Computed values

1. Y2Zn5Si (space group P21/m), neutral O interstitial, 32-atom cell, from the pure elements: N12 (remark: doubtful: it includes the strain energy of another functional's geometry) E_f -3.2 eV
2. Y2ZnAl (space group Amm2), neutral Y interstitial, 24-atom cell: HSE near-Fermi-level density of states (DOS, window half-width ≈ 0.4 eV) 0.644 states/eV per atom